According to r2SCAN+D4, PH₅F₂ (space group Cmme) has a density of 1.58 g/cm³ and an energy above competing phases of 41 meV/atom. According to r2SCAN meta-GGA, CuNa₄O₄ (space group I4/m) has a calculated least direct gap of 0.27 eV.